Calculated properties

1. tetragonal Ba2YCu3O6 (P4/mmm): r2SCAN meta-GGA calculated band gap 0.15 eV [experimental value: optical gap = 1.7 eV (tetragonal, charge-transfer gap of semiconducting phase)]
2. MgV2O6 (Pbca), element: V: r2SCAN+U field gradient Vzz at V -4.54 10²¹ V/m², asymmetry η of the gradient at V 0.27, quadrupole coupling of ⁵¹V 5.71 MHz, frequency of ⁵¹V's highest NQR line 1.21 MHz
3. Mo3S3I (R-3), (10-11) surface: r2SCAN meta-GGA adsorption energy of whole H2O in r2SCAN -0.88 eV
4. Nb2PtC (P63/mmc), rich: C: r2SCAN meta-GGA surface energy of the lowest termination of the easiest face at the C-rich limit 2.00 J/m², work function of the lowest termination of the easiest face at the C-rich limit 4.34 eV
5. Ni17Y2 (R-3m, rhombohedral), elements: metals: r2SCAN meta-GGA energy of the cheapest swap of two unlike atoms 1.92 eV
6. Al14Sb17 (R3m, rhombohedral): HSE06 hybrid DFT calculated band gap 0.94 eV
7. ZnI2 (P1, triclinic): r2SCAN+rVV10 energy above competing phases 39 meV/atom
8. Ti16PbGe7O48 (P222, orthorhombic): HSE06 hybrid DFT calculated band gap with spin-orbit coupling 4.26 eV, density 2.60 g/cm³, energy above competing phases 71 meV/atom
9. ZrYGe2 (Pmn21, orthorhombic): r2SCAN meta-GGA energy of formation -0.90 eV per atom
10. Co2CaTe3O8Cl2 (P21/c, monoclinic): r2SCAN+U+rVV10 exfoliation energy 20.4 meV/Å²
11. BiGaCo2Fe2 (P-6, hexagonal): r2SCAN meta-GGA largest atomic moment 2.85 μB, magnetisation 1.05 T, size of the spin polarisation at Fermi level 9 %, lead of parallel spins over the best other order 31 meV per magnetic atom
12. ZnPSe2S (P-1): HSE06 hybrid DFT calculated band gap 3.29 eV
13. WV (Pm-3m, cubic), (310)-oriented surface: r2SCAN meta-GGA surface energy 3.49 J/m²
14. CdSi2As3I (Ama2): r2SCAN+rVV10 density 5.07 g/cm³, energy above competing phases 196 meV/atom, cohesive energy 3.15 eV/atom, states at Fermi level 0.20 per eV per atom
15. MgZnGa2Al2Te2Se6 (P2): r2SCAN+rVV10 density 4.61 g/cm³, energy above competing phases 13 meV/atom, cohesive energy 3.60 eV/atom
16. SrZn2As2 (P-3m1): an optimally tuned hybrid with spin-orbit coupling calculated band gap 1.08 eV